First-principles data

When InBa₂Si (space group Amm2) is calculated with r²SCAN, the B/G is 1.72, the speed of sound (longitudinal) is 3.12 km/s, the shear wave velocity is 1.79 km/s, the mean sound velocity vm is 1.99 km/s, the θD is 178 K and the minimal lattice thermal conductivity (k_min) is 0.34 W/mK. When Zn₂MgY₂ (space group P4/mbm) is calculated with r²SCAN (remark: metallic, and in good metals electrons carry most of the heat), the B/G is 1.93, the speed of sound (longitudinal) is 4.66 km/s, the shear wave velocity is 2.58 km/s, the mean sound velocity vm is 2.87 km/s, the θD is 299 K and the minimal lattice thermal conductivity (k_min) is 0.67 W/mK. We ran r2SCAN+rVV10 on La₃SiN (space group Pnma) (remark: metallic, and in good metals electrons carry most of the heat) and found that its B/G is 3.59, its speed of sound (longitudinal) is 4.11 km/s, its shear wave velocity is 1.85 km/s, its mean sound velocity vm is 2.09 km/s, its θD is 213 K and its minimal lattice thermal conductivity (k_min) is 0.51 W/mK. When SnH₅C₂PO₃ (space group Cc) is calculated with r2SCAN+rVV10, the B/G is 1.58, the speed of sound (longitudinal) is 3.29 km/s, the shear wave velocity is 1.93 km/s, the mean sound velocity vm is 2.14 km/s, the θD is 286 K and the minimal lattice thermal conductivity (k_min) is 0.80 W/mK. We ran r2SCAN+rVV10 on La₃CaAs₄ (space group Pm-3m) (remark: metallic, and in good metals electrons carry most of the heat) and found that its B/G is 2.18, its speed of sound (longitudinal) is 4.40 km/s, its shear wave velocity is 2.35 km/s, its mean sound velocity vm is 2.62 km/s, its θD is 254 K and its minimal lattice thermal conductivity (k_min) is 0.54 W/mK. When Ta₄Zr₃ (space group I4/mmm) is calculated with r²SCAN (remark: metallic, and in good metals electrons carry most of the heat), the B/G is 2.55, the speed of sound (longitudinal) is 4.13 km/s, the shear wave velocity is 2.09 km/s, the mean sound velocity vm is 2.35 km/s, the θD is 257 K and the minimal lattice thermal conductivity (k_min) is 0.62 W/mK. When NbAg₂LiSe₄ (space group P-42m) is calculated with r2SCAN+rVV10, the B/G is 2.28, the speed of sound (longitudinal) is 2.53 km/s, the shear wave velocity is 1.33 km/s, the mean sound velocity vm is 1.49 km/s, the θD is 145 K and the minimal lattice thermal conductivity (k_min) is 0.31 W/mK. We ran r2SCAN+rVV10 on As₂Se₂S (space group C2/m) and found that its B/G is 2.24, its speed of sound (longitudinal) is 2.70 km/s, its shear wave velocity is 1.43 km/s, its mean sound velocity vm is 1.59 km/s, its θD is 165 K and its minimal lattice thermal conductivity (k_min) is 0.37 W/mK. We ran r²SCAN on Hf2FePdBi2 (space group I-42d) and found that its B/G is 2.30, its speed of sound (longitudinal) is 4.04 km/s, its shear wave velocity is 2.12 km/s, its mean sound velocity vm is 2.37 km/s, its θD is 256 K and its minimal lattice thermal conductivity (k_min) is 0.61 W/mK. When GaPd₆Se₂ (space group I4mm) is calculated with r²SCAN (remark: metallic, and in good metals electrons carry most of the heat), the B/G is 3.92, the speed of sound (longitudinal) is 4.08 km/s, the shear wave velocity is 1.78 km/s, the mean sound velocity vm is 2.01 km/s, the θD is 233 K and the minimal lattice thermal conductivity (k_min) is 0.64 W/mK. We ran r2SCAN+rVV10 on Bi₄Au₂YLa (space group P4mm) (remark: metallic, and in good metals electrons carry most of the heat) and found that its B/G is 2.95, its speed of sound (longitudinal) is 2.97 km/s, its shear wave velocity is 1.44 km/s, its mean sound velocity vm is 1.61 km/s, its θD is 161 K and its minimal lattice thermal conductivity (k_min) is 0.36 W/mK. When Mn2CoInN (space group P4/mmm) is calculated with r²SCAN (remark: metallic, and in good metals electrons carry most of the heat), the B/G is 1.80, the speed of sound (longitudinal) is 5.31 km/s, the shear wave velocity is 3.00 km/s, the mean sound velocity vm is 3.34 km/s, the θD is 425 K and the minimal lattice thermal conductivity (k_min) is 1.1 W/mK. We ran r²SCAN on Rh₄SiAs₃ (space group Pm) (remark: metallic, and in good metals electrons carry most of the heat) and found that its B/G is 2.34, its speed of sound (longitudinal) is 5.58 km/s, its shear wave velocity is 2.91 km/s, its mean sound velocity vm is 3.26 km/s, its θD is 392 K and its minimal lattice thermal conductivity (k_min) is 1.0 W/mK. When IrBa₂O₄ (space group I4/mmm) is calculated with r²SCAN (remark: metallic, and in good metals electrons carry most of the heat), the B/G is 2.27, the speed of sound (longitudinal) is 4.92 km/s, the shear wave velocity is 2.59 km/s, the mean sound velocity vm is 2.90 km/s, the θD is 347 K and the minimal lattice thermal conductivity (k_min) is 0.91 W/mK. We ran r2SCAN+rVV10 on La₆SiAs₂Te₃ (space group C2/m) (remark: metallic, and in good metals electrons carry most of the heat) and found that its B/G is 1.77, its speed of sound (longitudinal) is 4.29 km/s, its shear wave velocity is 2.44 km/s, its mean sound velocity vm is 2.71 km/s, its θD is 254 K and its minimal lattice thermal conductivity (k_min) is 0.51 W/mK. When ZrIrPdIn (space group F-43m) is calculated with r²SCAN (remark: metallic, and in good metals electrons carry most of the heat), the B/G is 5.02, the speed of sound (longitudinal) is 4.35 km/s, the shear wave velocity is 1.73 km/s, the mean sound velocity vm is 1.96 km/s, the θD is 224 K and the minimal lattice thermal conductivity (k_min) is 0.64 W/mK.